Simulation summary

| Crystal | Symmetry | Theory | Result |
|---|---|---|---|
| lithium tetrasilicate | No. 15 | r2SCAN | crystallographic density D<sub>x</sub> 2.44 g/cc; formation energy ΔE<sub>cp</sub> relative to the most competing phases 5 meV per atom; energy of cohesion 6.06 eV/atom |
| NaAgGeF<sub>6</sub> | No. 34 | HSE06 | volume 16.4 Å^3/atom |